Simulation summary

When substitutional Cr on the W site with an adjacent H adatom in freestanding single-layer 2H-WS$_2$ is calculated with dielectric-dependent range-separated hybrid r²SCAN, the most stable charge with Fermi level in mid gap is 0.00 e, the highest stable charge is 1 e and the lowest stable charge is -1 e.

We ran rev-vdW-DF2 on h-BN (monolayer, free-standing), defect: Y_N and found that its most stable charge with Fermi level in mid gap is 0.00 e.

We ran r²SCAN+rVV10 on interstitial O inside the layer in free-standing monolayer BiOCl (remark: a further charge may be stable) and found that its most stable charge with Fermi level in mid gap is 0.00 e.

We ran rev-vdW-DF2 on Pd substituting for S in free-standing monolayer 2H-MoS$_2$ and found that its most stable charge with Fermi level in mid gap is 0.00 e.

When Re substituting for Mo in free-standing monolayer 2H-MoTe$_2$ is calculated with dielectric-dependent range-separated hybrid r²SCAN, the most stable charge with Fermi level in mid gap is 1 e, the highest stable charge is 1 e and the lowest stable charge is -1 e.

We ran r²SCAN+rVV10 on Ni substituting for Se in free-standing monolayer 2H-MoSe$_2$ and found that its most stable charge with Fermi level in mid gap is 0.00 e.

We ran rev-vdW-DF2 on W on Se's site beside a vacancy of Se in the same plane in free-standing monolayer 2H-WSe2 and found that its most stable charge with Fermi level in mid gap is 0.00 e.

We ran dielectric-dependent range-separated hybrid r²SCAN on an adatom of Se on the S face on free-standing monolayer MoSSe (Janus 2H) and found that its most stable charge with Fermi level in mid gap is 0.00 e, its highest stable charge is 1 e and its lowest stable charge is 0.00 e.

When C atom adsorbed on the surface of a freestanding 1T-PtSe$_2$ monolayer is calculated with dielectric-dependent range-separated hybrid r²SCAN, the most stable charge with Fermi level in mid gap is 0.00 e, the highest stable charge is 1 e and the lowest stable charge is -1 e.

We ran r²SCAN+rVV10 on Sn atom adsorbed on the surface of a freestanding 1T-SnS$_2$ monolayer and found that its most stable charge with Fermi level in mid gap is 1 e.

We ran rev-vdW-DF2 on K atom adsorbed on the surface of a freestanding 1T-PtS$_2$ monolayer and found that its most stable charge with Fermi level in mid gap is 1 e.

We ran dielectric-dependent range-separated hybrid r²SCAN on Sb on Ga's site in free-standing monolayer GaTe (remark: a charge is only barely stable) and found that its most stable charge with Fermi level in mid gap is 0.00 e, its highest stable charge is 2 e and its lowest stable charge is -2 e.

We ran HSE06 hybrid DFT on N on Sb's site in free-standing monolayer antimonene (buckled honeycomb) and found that its most stable charge with Fermi level in mid gap is 0.00 e and its only stable charge is 0.00 e.